Computed values

Q: What does PBEsol give for tetragonal Lu₅Se₄P [#139]?
A: The density of states within about 0.2 eV of the Fermi level is 0.366 states/eV per atom.

Q: What does SevenNet-l3i5 (machine-learned potential) give for rhombohedral Mg₃HgZnS₅ [#160] (+1% equibiaxial strain in (112̄0))?
A: The volume is 24 Å³/atom.

Task: estimate the HSE06 result for monoclinic ordered Ba₀.₅Sr₀.₅Sn₂ [#10] (remark: doubtful: it includes the strain energy of another functional's geometry).
Answer: formation energy -0.6 eV/atom

Q: What does MVS give for rhombohedral Mo₂CoPtAl₈ [#146] (-3% equibiaxial strain in (101̄0))?
A: The density of states within about 0.4 eV of the Fermi level is 0.337 states/eV per atom.

Q: What does HSEsol give for Rh4PtNi [Pm]?
A: The computed band gap is 0.0 eV.

Task: estimate the SevenNet-l3i5 (machine-learned potential) result for orthorhombic Ba₂PtCuAl₄ [#38].
Answer: lowest optical phonon at the zone centre (negative if imaginary) 47.81 cm⁻¹

Q: What does HSE06+D3 give for orthorhombic N₂O [#62] (pressure: 2 GPa)?
A: The electron effective mass is 1.55 m_e.

Task: estimate the EAM (force field) result for monoclinic Co₃Pt₈ [#12] (remark: without LO-TO splitting).
Answer: highest zone-center phonon 226 cm-1